Calculated properties

r2SCAN+rVV10 gives 1,2,4-triazole adsorbed on pristine TiN(100) (surface cell area 1.16 nm²) a shortest adsorbate–surface N–Ti distance (N of the adsorbate, Ti of the surface) of 2.24 Å, a shortest adsorbate–surface H–N distance (H of the adsorbate, N of the surface) of 2.14 Å and a net Bader charge of the adsorbed molecule of -0.03 e.
r2SCAN+rVV10 gives (ethylcyclopentadienyl)(pyrrolyl)ruthenium adsorbed on OH-terminated amorphous TiO$_{2}$ (4.1 OH nm⁻²) (surface cell area 1.46 nm²) (remark: one patch of a glass that a learned potential made) a shortest adsorbate–surface N–Ti distance (N of the adsorbate, Ti of the surface) of 2.22 Å and a net Bader charge of the adsorbed molecule of 0.13 e.